{"compound": "Mo₃RuIrPt intermetallic", "space_group": "Amm2", "system": "under uniaxial strain of -2.4% in the [001] direction", "method": "PET-OMat-S (machine-learned potential)", "elastic strain energy [meV atom⁻¹]": 6.896, "uniaxial stress (tension positive) [GPa]": -6.152}
{"compound": "In₃AlP₂Sb₂", "space_group": "Amm2", "system": "under uniaxial strain of +2% in the [100] direction", "method": "r²SCAN", "elastic strain energy [meV atom⁻¹]": 2.793, "uniaxial stress (tension positive) [GPa]": 1.557}